DFT results

formula	case	theory	remark	result
low-density a-InGaZnO4 model with ρ = 4.75 g·cm⁻³	O atom (neighbours Zn at 1.82 Å (which has 3 O), In at 2.10 Å (5 O), In at 2.23 Å (5 O); 3.91 Å from the defect) at an O vacancy (charge 0; the missing O was bonded to 3 In and 1 Ga; nearest metals In at 2.0 Å, Ga at 2.0 Å, In at 2.2 Å, In at 2.5 Å and Zn at 3.5 Å)	r2SCAN ΔSCF	not checked against measurements; a learned potential made the glass	core-level O 1s binding-energy shift (relative to its element's mean in the defect-free film) -1.01 eV
C substituting for Se in an isolated 2H-WSe2 monolayer biaxially compressed by 2%	-	r2SCAN+rVV10	not checked against measurements	formation energy when neutral (from graphite and solid Se) 3.01 eV
MnP-type nickel monosilicide	Si-vacancy-assisted migration of Si-site Ge, path: the lowest for long-range travel along one line	RPBE	a rival form or path lies close; not checked against measurements	lowest principal value of the saddle's elastic dipole less the ground state's orientation average (positive if it expands the crystal) 1.9 eV; middle principal value of the saddle's elastic dipole less the ground state's orientation average (positive if it expands the crystal) 5.0 eV; highest principal value of the saddle's elastic dipole less the ground state's orientation average (positive if it expands the crystal) 8.4 eV
layered hexagonal (held flat) AlN with Ca on 16.7% of the cation sites and Hf on 16.7% of the cation sites	stress-free, one quasi-random Al32Ca8Hf8N48 cell	r2SCAN+rVV10	not checked against measurements	lattice constant a 3.477 Å; lattice constant c 4.392 Å
initially bare AlN(10-10), after adsorbing 1.1 HF per nm²	0.93 nm² cell	r2SCAN+rVV10	-	mean Bader charge (added F bonded to 1 Al) -0.90 e; mean F-Al bond length (added F bonded to 1 Al) 1.669 Å
hydroxylated monoclinic HfO2(-111), with 2.3 terminal OH and 2.3 bridging OH per nm²	loss peak (mostly the O-H stretch of hydrogen-bonded OH bonded to two Hf) in the infrared difference spectrum (after less before, reacting groups only, field normal to the surface, 20 cm-1 line width) of the step O-H* + HfCl4 → O-HfCl3* + HCl, 1.3 nm² cell	r2SCAN+rVV10	such values missed their lab check in r2SCAN+rVV10; the product may have lower forms	harmonic wavenumber 3113 cm-1
Si-terminated fluorite CoSi2(111) / B20 CoSi(001) junction	stacking from bottom to top, 5:3 coincidence cell, strain ≤ 2.5%, close-packed rows rotated by 7° from one crystal to the next	r2SCAN + Landauer transport	this method missed its lab check on sharp joins of pure metals; an idealized interface; sensitive to the cell, as the crystal has few channels	specific resistance 27.6 fΩ m²; mean electron reflection probability (incident from the lower CoSi2) 96.6 %; mean electron reflection probability (incident from the upper CoSi) 61.0 %; Landauer conductance per area 0.02853 ×10¹⁵ S/m²
single Pt adatom on Pt(110)-(1×2), with missing rows	-	RPBE	the same calculation in r2SCAN+rVV10 missed its lab check on barriers	hopping diffusion barrier in the easiest direction 0.852 eV; hopping diffusion barrier in the second easiest direction 1.162 eV